DFT results

monoclinic Ba<sub>2</sub>GeTe<sub>2</sub>Se<sub>2</sub> (P2<sub>1</sub>/m, monoclinic) by HSE06 with spin–orbit coupling -> intrinsic conductivity normalised by the relaxation time τ at 900 K 0.00099 ×10¹⁸ per Ω m s
tetragonal BiAl2Se4 (P4/nnc, No. 126) by r²SCAN with spin–orbit coupling -> σ<sub>a</sub>/τ (undoped, 900 K) 0.00014 ×10¹⁸ per Ω m s, intrinsic electrical conductivity in the c direction divided by the relaxation time at 900 K 9.8e-05 ×10¹⁸ per Ω m s
kesterite copper zinc silicon selenide by r²SCAN with spin–orbit coupling (remark: The undoped crystal's own electrons and holes change the coefficient by 10 μV/K or more up to 10¹⁸ per cm³ at 900 K, and the second set's often at heavier doping and lower temperature too. Those values hang on the gap, and on giving electrons and holes the same relaxation time. r2SCAN usually makes a gap too narrow. HSE06 gives these bands a gap of 1.87 eV) -> σ<sub>a</sub>/τ (undoped, 600 K) 0.00012 ×10¹⁸ per Ω m s, σ<sub>a</sub>/τ (undoped, 900 K) 0.0086 ×10¹⁸ per Ω m s, intrinsic electrical conductivity in the c direction divided by the relaxation time at 600 K 0.00012 ×10¹⁸ per Ω m s, intrinsic electrical conductivity in the c direction divided by the relaxation time at 900 K 0.0086 ×10¹⁸ per Ω m s
TlSe-type InGaSe<sub>2</sub> by r²SCAN with spin–orbit coupling (remark: The undoped crystal's own electrons and holes change the coefficient by 10 μV/K or more up to 10²⁰ per cm³ at 300 K, up to 10²⁰ at 600 K and up to 10²⁰ at 900 K, and the second set's often at heavier doping and lower temperature too. Those values hang on the overlap, and on giving electrons and holes the same relaxation time. r2SCAN can close a real gap. HSE06 gives these bands a gap of 0.10 eV) -> intrinsic conductivity normalised by the relaxation time τ at room temperature 3.8 ×10¹⁸ per Ω m s, intrinsic conductivity normalised by the relaxation time τ at 600 K 6.5 ×10¹⁸ per Ω m s, intrinsic conductivity normalised by the relaxation time τ at 900 K 9.7 ×10¹⁸ per Ω m s
monoclinic Au<sub>2</sub>SeS (Cm, monoclinic) by HSE06 with spin–orbit coupling -> conductivity-to-relaxation-time ratio (undoped, most conductive direction, 300 K) 9.4e-05 ×10¹⁸ per Ω m s, conductivity-to-relaxation-time ratio (undoped, most conductive direction, 600 K) 0.056 ×10¹⁸ per Ω m s, conductivity-to-relaxation-time ratio (undoped, most conductive direction, 900 K) 0.61 ×10¹⁸ per Ω m s, undoped electrical conductivity over relaxation time along the second principal axis at room temperature 7.1e-05 ×10¹⁸ per Ω m s, undoped electrical conductivity over relaxation time along the second principal axis at 600 K 0.046 ×10¹⁸ per Ω m s, undoped electrical conductivity over relaxation time along the second principal axis at 900 K 0.52 ×10¹⁸ per Ω m s
tetragonal BiCu<sub>2</sub>AlSe<sub>4</sub> (I-42m, tetragonal) by r²SCAN with spin–orbit coupling (remark: The undoped crystal's own electrons and holes change the coefficient by 10 μV/K or more up to 10¹⁹ per cm³ at 300 K, up to 10²⁰ at 600 K and up to 10²⁰ at 900 K, and the second set's often at heavier doping and lower temperature too. Those values hang on the gap, and on giving electrons and holes the same relaxation time. r2SCAN usually makes a gap too narrow. HSE06 gives these bands a gap of 0.38 eV) -> σ<sub>a</sub>/τ (undoped, 300 K) 0.35 ×10¹⁸ per Ω m s, σ<sub>a</sub>/τ (undoped, 600 K) 2.9 ×10¹⁸ per Ω m s, σ<sub>a</sub>/τ (undoped, 900 K) 7.2 ×10¹⁸ per Ω m s, intrinsic electrical conductivity in the c direction divided by the relaxation time at room temperature 0.093 ×10¹⁸ per Ω m s, intrinsic electrical conductivity in the c direction divided by the relaxation time at 600 K 0.70 ×10¹⁸ per Ω m s, intrinsic electrical conductivity in the c direction divided by the relaxation time at 900 K 1.6 ×10¹⁸ per Ω m s
orthorhombic BaLaAuTe<sub>2</sub>Se (Cmcm, orthorhombic) by HSE06 with spin–orbit coupling -> intrinsic conductivity normalised by the relaxation time τ at 600 K 7.9e-06 ×10¹⁸ per Ω m s, intrinsic conductivity normalised by the relaxation time τ at 900 K 0.0012 ×10¹⁸ per Ω m s
monoclinic Ga<sub>2</sub>AlTe<sub>3</sub> (C2/m, monoclinic) by HSE06 with spin–orbit coupling -> conductivity-to-relaxation-time ratio (undoped, most conductive direction, 900 K) 9.3e-05 ×10¹⁸ per Ω m s, undoped electrical conductivity over relaxation time along the second principal axis at 900 K 9.2e-05 ×10¹⁸ per Ω m s, smallest eigenvalue of the σ/τ tensor at zero doping and 900 K 5.7e-05 ×10¹⁸ per Ω m s
rhombohedral HgZnSeS (R3m, rhombohedral) by r²SCAN with spin–orbit coupling (remark: The undoped crystal's own electrons and holes change the coefficient by 10 μV/K or more up to 10¹⁸ per cm³ at 600 K and up to 10¹⁹ at 900 K, and the second set's often at heavier doping and lower temperature too. Those values hang on the gap, and on giving electrons and holes the same relaxation time. r2SCAN usually makes a gap too narrow. HSE06 gives these bands a gap of 1.18 eV) -> intrinsic conductivity normalised by the relaxation time τ at 600 K 0.011 ×10¹⁸ per Ω m s, intrinsic conductivity normalised by the relaxation time τ at 900 K 0.15 ×10¹⁸ per Ω m s
cubic HgCd<sub>3</sub>Te<sub>4</sub> (P-43m, cubic) by r²SCAN with spin–orbit coupling (remark: The undoped crystal's own electrons and holes change the coefficient by 10 μV/K or more up to 10¹⁸ per cm³ at 600 K and up to 10¹⁹ at 900 K, and the second set's often at heavier doping and lower temperature too. Those values, of which some even have their sign reversed, hang on the gap, and on giving electrons and holes the same relaxation time. r2SCAN usually makes a gap too narrow. HSE06 gives these bands a gap of 0.82 eV) -> intrinsic conductivity normalised by the relaxation time τ at room temperature 9.3e-05 ×10¹⁸ per Ω m s, intrinsic conductivity normalised by the relaxation time τ at 600 K 0.028 ×10¹⁸ per Ω m s, intrinsic conductivity normalised by the relaxation time τ at 900 K 0.22 ×10¹⁸ per Ω m s
monoclinic SrCuInS<sub>3</sub> (P2<sub>1</sub>/m, monoclinic) by r²SCAN with spin–orbit coupling (remark: The undoped crystal's own electrons and holes change the coefficient by 10 μV/K or more up to 10¹⁸ per cm³ at 900 K, and the second set's often at heavier doping and lower temperature too. Those values hang on the gap, and on giving electrons and holes the same relaxation time. r2SCAN usually makes a gap too narrow. HSE06 gives these bands a gap of 1.67 eV) -> intrinsic conductivity normalised by the relaxation time τ at 600 K 0.00057 ×10¹⁸ per Ω m s, intrinsic conductivity normalised by the relaxation time τ at 900 K 0.021 ×10¹⁸ per Ω m s
trigonal Sr<sub>5</sub>Bi<sub>2</sub>Te<sub>2</sub>S<sub>6</sub> (P-3m1, trigonal) by HSE06 with spin–orbit coupling -> intrinsic conductivity normalised by the relaxation time τ at room temperature 1.1e-05 ×10¹⁸ per Ω m s, intrinsic conductivity normalised by the relaxation time τ at 600 K 0.0079 ×10¹⁸ per Ω m s, intrinsic conductivity normalised by the relaxation time τ at 900 K 0.081 ×10¹⁸ per Ω m s